Simulation summary

| crystal | case | method | remark | result |
|---|---|---|---|---|
| interstitial-type H defect near the boundary of non-crystalline Al$_2$O$_3$ on non-crystalline Si$_3$N$_4$ | site in a-Si$_3$N$_4$ at 3.8 Å from interface no. 2, bound to 1 N in the +1 state and to 1 Si in the -1 state | TASK | one site in one model; not converged with the cell's size; its depth differs with its charge; the same calculation in HSE06 missed its lab check | E$_t$ − E$_v$ (+1/-1), a-Si$_3$N$_4$ 1.43 eV |
| a Si vacancy near the interface of Si3N4 on Si(111) | 1.7 Å into the Si from interface 1, at a site bonded to 4 Si | HSE06 | one site in one model; one charge is only metastable; the defect moves or rebonds away from this site; this method missed its lab check | E$_t$ − E$_v$ (+1/0), a-Si$_3$N$_4$ 0.87 eV; E$_{CBM}$(a-Si$_3$N$_4$) − ε(+1/0) 3.57 eV; (0/-1) charge transition level above the Si VBM 2.27 eV; trap level depth E$_c$ − E$_t$ for the 0/-1 transition, relative to E$_c$ of silicon -1.15 eV; E$_t$ − E$_v$ (0/-1), a-Si$_3$N$_4$ 3.75 eV; E$_{CBM}$(a-Si$_3$N$_4$) − ε(0/-1) 0.69 eV |